Formula & Symmetry & experimental value & Functional & Remark & ΔH$_{f}$ [eV atom⁻¹] \\
\hline
chromium platinum sulfide CrPtS$_{2}$ & R$\bar{3}$m & - & DFT-PBEsol & - & -0.5 \\
LaMg6Al2 & P4/mmm & - & OFR2 & - & -0.2 \\
Zr-Pd-Zn compound Zr$_{3}$PdZn$_{2}$ & P4mm & - & DFT-PBEsol & - & -0.4 \\
barium strontium bismuth iodide BaSrBiI & R3m & - & DFT-PBEsol & - & -1.4 \\
La4Y4Bi3Sb & I4mm & - & DFT-PBEsol & - & -0.8 \\
InAl$_{3}$Sb$_{2}$As$_{2}$ & P3m1 & - & DFT-r2SCAN & - & -0.3 \\
In-Zr-Ti compound InZr$_{2}$Ti & P4/mmm & - & DFT-PBEsol & - & -0.2 \\
sodium lithium niobium oxide NaLi$_{2}$Nb$_{3}$O$_{6}$ & Cm & - & r2SCAN+rVV10 & - & -2.6 \\
Nb$_{6}$C$_{3}$N & R3 & - & MACE-MPA-0 (machine-learned potential) & - & -0.7 \\
OsPdBi & F-43m & - & r2SCAN-L & - & 0.8 \\
AlAsO4 & F-43m & AlAsO4 (P3121): formation enthalpy -1431.1 kJ/mol (298.15 K) & RPA@r2SCAN & - & -2.2 \\
Zr-Co-Pt-Zn compound ZrCoPtZn & F$\bar{4}$3m & - & DFT-r2SCAN & - & -0.6 \\
potassium copper arsenide K$_{3}$Cu$_{3}$As$_{2}$ & R$\bar{3}$m & - & PET-OMat-S (machine-learned potential) & - & -0.3 \\
Y-La-Ga compound YLa$_{2}$Ga$_{3}$ & P4/mmm & - & DFT-HSE06 & - & -0.7 \\
Ti-Cr-Mn compound TiCr$_{2}$Mn & F$\bar{4}$3m & - & BEEF-vdW & - & -0.1 \\
Zr8TaW & P-1 & - & rev-vdW-DF2 & doubtful: it includes the strain energy of another functional's geometry & 0.1 \\
Sc-Zr-Sn compound Sc$_{3}$ZrSn$_{2}$ & P$\bar{4}$m2 & - & PET-MAD-S 1.6 (machine-learned potential) & - & -0.6 \\
Mg-Hf-Pt-Zn compound MgHfPtZn & F$\bar{4}$3m & - & DFT-r2SCAN & - & -0.7 \\
Ag$_{2}$HgSnS$_{3}$Se & Cm & - & BEEF-vdW & - & -0.2 \\
Pb$_{2}$CdS$_{2}$Se & P3m1 & - & r2SCAN+SOC & - & -0.6 \\
calcium bismuth sulfide CaBiS$_{3}$ & C2/m & - & DFT-PBEsol & - & -0.9 \\
BaPdInAl & R3m & - & DFT-r2SCAN & - & -0.6 \\
Sr$_{4}$Zn$_{2}$SbAsBi$_{2}$ & Cm & - & PET-OMat-S (machine-learned potential) & - & -0.8 \\
B$_{5}$N$_{2}$P$_{2}$As & I$\bar{4}$m2 & - & MACE-MPA-0 (machine-learned potential) & - & -0.1 \\